Formula & Space group & Case & Method & Remark & Result \\
\hline
4H-SiC & P63mc & F on C's site next to Sc on Si's site, 4H polytype, charge +1, spin 1/2, on the hexagonal site of C and the quasi-cubic site of Si, about Cs symmetry, nucleus: Sc with 4 C at 2.08 to 2.94 Å and 1 F at 2.12 Å, part of the defect, 3.0 Å from the atom with the most spin & PBEsol on HSE06 geometries & - & net unpaired spin inside the atomic Voronoi polyhedron 0.101 electrons \\
Si & - & gallium at a substitutional site paired with a manganese interstitial defect, charge 0, spin 2, about Cs symmetry, nucleus: Ga with 4 Si at 2.34 to 2.47 Å and 1 Mn at 2.49 Å, part of the defect, 2.49 Å from the atom with the most spin & r2SCAN on HSE06 geometries & - & net unpaired spin inside the atomic Voronoi polyhedron 0.057 electrons \\
GaAs (gallium arsenide) & - & tin at the gallium position paired with a gallium-site vacancy, charge -1, spin 1/2, about C1 symmetry, nucleus: Ga with 4 As at 2.45 to 2.48 Å, 2.45 Å from the atom with the most spin & HSE06 & probably depends on the cell's size; sensitive to the k-mesh & net unpaired spin inside the atomic Voronoi polyhedron 0.012 electrons; PAW-sphere s spin population of the atom -0.003 electrons; integrated p spin density inside the atomic PAW sphere 0.002 electrons; integrated d spin density inside the atomic PAW sphere 0.007 electrons \\
cubic Y2O3 & Ia-3 & nitrogen at the oxygen position paired with an oxygen-site vacancy, charge +2, spin 1/2, about C1 symmetry, nucleus: Y with 5 O at 2.22 to 2.34 Å and 1 N at 2.39 Å, 2.39 Å from the atom with the most spin & r2SCAN on HSE06 geometries & - & net unpaired spin inside the atomic Voronoi polyhedron -0.003 electrons \\
monoclinic HfO2 & P21/c & barium at the hafnium position paired with fluorine at the oxygen position, charge 0, spin 1/2, on the O site with 3 Hf at a mean 2.08 Å, about C1 symmetry, nucleus: Hf with 7 O at 1.98 to 2.36 Å, 2.27 Å from the atom with the most spin & DD-PBE0 on HSE06 geometries & this charge is never the stable one & net unpaired spin inside the atomic Voronoi polyhedron -0.012 electrons \\
monoclinic ZrO2 & P21/c & cobalt at the zirconium position, charge -1, spin 2, about C1 symmetry, nucleus: Co with 5 O at 1.89 to 2.30 Å, part of the defect and with the most spin & PBEsol on HSE06 geometries & - & net unpaired spin inside the atomic Voronoi polyhedron 2.936 electrons \\
tetragonal SrTiO3 & - & nickel at the titanium position, charge -1, spin 1/2, about C1 symmetry, nucleus: Ti with 6 O at 1.89 to 2.04 Å, 3.89 Å from the atom with the most spin & DD-PBE0 on HSE06 geometries & some of the distortion may be the host's own & net unpaired spin inside the atomic Voronoi polyhedron 0.002 electrons \\
corundum (Al2O3) & - & lanthanum at the aluminum position paired with silicon at the aluminum position, charge 0, spin 1/2, about C1 symmetry, nucleus: O with 1 Si at 1.71 Å, 2 Al at 1.83 to 1.93 Å and 1 La at 2.55 Å, 1.71 Å from the atom with the most spin & r2SCAN on HSE06 geometries & this charge is never the stable one & net unpaired spin inside the atomic Voronoi polyhedron 0.081 electrons \\
zircon-type HfSiO4 & - & silicon-on-hafnium antisite paired with titanium at the hafnium position, charge +1, spin 1/2, about C1 symmetry, nucleus: Si with 4 O at 1.56 to 1.68 Å, 1.68 Å from the atom with the most spin & DD-PBE0 on HSE06 geometries & - & net unpaired spin inside the atomic Voronoi polyhedron -0.011 electrons \\
zinc-blende SiGe & - & platinum at the silicon position, an ordered alloy, charge +1, spin 1/2, about C3v symmetry, nucleus: Ge with 3 Si at 2.39 to 2.40 Å and 1 Pt at 2.42 Å, 2.42 Å from the atom with the most spin & DD-PBE0 on HSE06 geometries & sensitive to the k-mesh & net unpaired spin inside the atomic Voronoi polyhedron 0.185 electrons \\
wurtzite AlN & P63mc & C on N's site next to Ca on Al's site, charge +1, spin 1/2, about Cs symmetry, nucleus: Ca with 3 N at 2.17 to 2.23 Å and 1 C at 2.31 Å, part of the defect, 2.23 Å from the atom with the most spin & DD-PBE0 on HSE06 geometries & this charge is never the stable one & net unpaired spin inside the atomic Voronoi polyhedron 0.048 electrons \\
quartz (SiO2) & P3221 & sulfur at the oxygen position paired with a native oxygen interstitial, charge +1, spin 1/2, about C1 symmetry, nucleus: Si with 3 O at 1.57 to 1.59 Å and 1 S at 2.17 Å, 2.17 Å from the atom with the most spin & HSE06 & - & net unpaired spin inside the atomic Voronoi polyhedron 0.003 electrons; PAW-sphere s spin population of the atom -0.002 electrons; integrated p spin density inside the atomic PAW sphere -0.004 electrons \\
anatase TiO2 & I41/amd & Co on Ti's site, charge 0, spin 1/2, about C2v symmetry, nucleus: Co with 6 O at 1.77 to 1.92 Å, part of the defect and with the most spin & r2SCAN on HSE06 geometries & a lower, rearranged state exists & net unpaired spin inside the atomic Voronoi polyhedron 0.795 electrons \\
wurtzite GaN & P63mc & Ca on Ga's site, charge +1, spin 1, about Cs symmetry, nucleus: Ga with 4 N at 1.94 to 1.95 Å, 4.68 Å from the atom with the most spin, mean of 2 alike & DD-PBE0 on HSE06 geometries & - & net unpaired spin inside the atomic Voronoi polyhedron 0.003 electrons \\
O4 Si1 Zr1 & I41/amd & nitrogen at the oxygen position paired with nitrogen at the oxygen position, charge +1, spin 1/2, about C1 symmetry, nucleus: Si with 3 O at 1.62 Å and 1 N at 1.77 Å, 2.57 Å from the atom with the most spin & HSE06 & a lower, rearranged state exists & net unpaired spin inside the atomic Voronoi polyhedron 0.027 electrons; PAW-sphere s spin population of the atom 0.007 electrons; integrated p spin density inside the atomic PAW sphere 0.016 electrons; integrated d spin density inside the atomic PAW sphere 0.007 electrons \\
InP (indium phosphide) & - & indium-on-phosphorus antisite, charge +3, spin 1/2, about Cs symmetry, nucleus: In with 4 P at 2.54 to 2.61 Å, 5.8 Å from the atom with the most spin, mean of 2 alike & PBEsol on HSE06 geometries & this charge is never the stable one & net unpaired spin inside the atomic Voronoi polyhedron 0.018 electrons \\
zinc-blende GaP & F-43m & vacancy of P next to interstitial H, charge -1, spin 1/2, about Cs symmetry, nucleus: P with 4 Ga at 2.35 to 2.42 Å, 5.78 Å from the atom with the most spin, mean of 2 alike & DD-PBE0 on HSE06 geometries & - & net unpaired spin inside the atomic Voronoi polyhedron 0.028 electrons \\
HfZrO4 (hafnium zirconium oxide) & Pc & rhodium at the hafnium position, polar orthorhombic phase, Hf and Zr in alternate (001) planes, charge -2, spin 1/2, about C1 symmetry, nucleus: Rh with 5 O at 2.08 to 2.26 Å, part of the defect and with the most spin & PBEsol on HSE06 geometries & - & net unpaired spin inside the atomic Voronoi polyhedron 0.763 electrons \\
rutile SnO2 & - & molybdenum at the tin position, charge 0, spin 1, about C2h symmetry, nucleus: Sn with 6 O at 2.06 to 2.07 Å, 3.72 Å from the atom with the most spin, mean of 2 alike & r2SCAN on HSE06 geometries & - & net unpaired spin inside the atomic Voronoi polyhedron 0.004 electrons \\
Ge & - & bismuth at a substitutional site paired with a germanium vacancy, at the measured lattice, charge -2, spin 1/2, about Cs symmetry, nucleus: Ge with 3 Ge at 2.47 to 2.52 Å, with the most spin, mean of 2 alike & PBEsol on HSE06 geometries & probably depends on the cell's size; sensitive to the k-mesh & net unpaired spin inside the atomic Voronoi polyhedron 0.110 electrons \\